Computed values

* TaS2, sheet: r2SCAN+SOC vacuum work function 5.21 eV
* TcP3 (space group Pnma), (010) surface, 7.7 Å film: vdW-DF3-opt1 vacuum work function 4.86 eV
* Ta3Nb2C5 (010) surface (space group Immm, orthorhombic), 8.9 Å film: r2SCAN+rVV10 vacuum work function 3.52 eV
* InSn5 (010) surface (space group Cmmm, orthorhombic), 7.2 Å film: LDA vacuum work function 4.19 eV
* SrLaSi4 (space group I-4m2), (100) surface, 8.7 Å film: r²SCAN vacuum work function 3.31 eV
* Ta3VW4 (110) surface (space group P4/mmm, tetragonal), 11.2 Å film: HSE06 vacuum work function 4.93 eV
* Fe2Ge, (10-10) film, about 11 Å thick: HSE12s (remark: doubtful) vacuum work function 4.44 eV
* Ti3Fe4Ga (110) surface (space group P4/mmm, tetragonal), 4.1 Å film: PBEsol+SOC (remark: doubtful) vacuum work function 4.32 eV
* MoPd2 (space group Cmcm), (100) surface, 8.2 Å film: vdW-DF3-opt1 vacuum work function 5.28 eV
* TiIr2RhAl4 (11-20) surface (space group R-3m, rhombohedral), 8.5 Å film: r²SCAN (remark: not the ground state) vacuum work function 4.61 eV
* MgY2Au (space group P4/mmm), (110) surface, 10.4 Å film: r²SCAN vacuum work function 3.59 eV
* IrSn2, (311) film, about 8 Å thick: BEEF-vdW vacuum work function 4.71 eV